DFT results

HSE06 hybrid DFT predicts that an O vacancy with added H and F near the a-HfO$_{2}$/a-SiO$_{2}$ interface (a-HfO$_{2}$ side of interface 1, d = 0.3 Å) (remark: one site in one model; not checked against measurements) has an E$_{b}$ (>0 bound, free-atom H and F reference), q = +1 conserved of 6.95 eV, an E$_{b}$ (>0 bound, free-atom H and F reference), q = 0 conserved of 8.01 eV and an E$_{b}$(H + F), free-atom reference, positive if bound, E$_{F}$ at E$_{C}$(amorphous HfO$_{2}$) of 9.62 eV.

HSE06 hybrid DFT predicts that an O vacancy with added H and F near the a-SiO$_{2}$/a-InGaZnO$_{4}$ interface (a-SiO$_{2}$ side of interface 1, d = 1.6 Å) (remark: one site in one model; includes a wider rearrangement of the stack; not checked against measurements) has an E$_{b}$ (>0 bound, free-atom H and F reference), q = +2 conserved of 8.48 eV, a binding energy (positive if bound) relative to free H and F atoms, Fermi level at the VBM of amorphous InGaZnO$_{4}$ of 8.48 eV, an energy to remove one H and one F atom to the free-atom limit, Fermi level at the a-InGaZnO$_{4}$ midgap of 8.48 eV and an E$_{b}$(H + F), free-atom reference, positive if bound, E$_{F}$ at E$_{C}$(amorphous InGaZnO$_{4}$) of 8.48 eV.